bare Ru(0001) surface, reaction C5H5* → C5H4* + H* (ligand's decomposition on a metal; following CpH → C5H5* + H), cell cross-section 1.01 nm² parallel to the surface by rev-vdW-DF2//r²SCAN+rVV10 → activation energy 0.89 eV, reverse barrier 0.55 eV